Simulation summary

compound	symmetry	system	functional	remark	result
hexagonal Ti<sub>3</sub>Zn	P6<sub>3</sub>/mmc	no spin	r2SCAN	-	enthalpy of formation -0.09 eV per atom
cubic Co<sub>7</sub>Pt	Fm-3m	-	PBEsol	-	mass per unit volume 11.32 g/cc; E<sub>compound</sub> − E<sub>competing</sub> phases 51 meV atom⁻¹; total density of states (TDOS) at E<sub>F</sub> 1.24 per eV per atom
tetragonal Ta<sub>3</sub>In	P4/mmm	(001) surface	RPBE	-	adsorption energy of atomic hydrogen at the GGA-RPBE level -0.44 eV; DFT-RPBE OH adsorption energy -1.28 eV; relative adsorption energy E<sub>ad</sub>(H) − E<sub>ad</sub>(OH) at the RPBE level 0.83 eV
tetragonal Al<sub>2</sub>BiP	I-42d	neutral V<sub>Al</sub>	r²SCAN with the RPA's correction	-	aluminum vacancy energy E<sub>vac</sub> with the random-phase approximation (RPA) correction 3.54 eV
CrSi31O64	C2	-	r2SCAN	the magnetic order is undecided	largest site-resolved magnetic moment 1.49 Bohr magnetons; μ_0M_s 0.02 T
SrCa(O2)2	C2	-	r²SCAN+rVV10	-	magnetic moment 0.00 μB per atom
orthorhombic CeNiPb	Pnma	elements: metals	r2SCAN	-	formation energy of the most stable exchange antisite pair 1.36 eV
EuZn5	P6/mmm	(20-21) surface	r²SCAN+rVV10	-	surface energy γ 1.29 J m⁻²